DFT results

Formula & Symmetry & System & Theory & Remark & Quadrupole coupling eQVzz/h of ⁶⁹Ga [MHz] \\
\hline
wurtzite GaN & P63mc & Al on Ga's site next to a vacancy of Ga, charge 0, spin 3/2, about Cs symmetry, nucleus: Ga with 4 N at 1.91 to 1.96 Å, 3.83 Å from the atom with the most spin, mean of 2 alike & r²SCAN on HSE06 geometries & the sign means little, as η is near 1 & 8.18 \\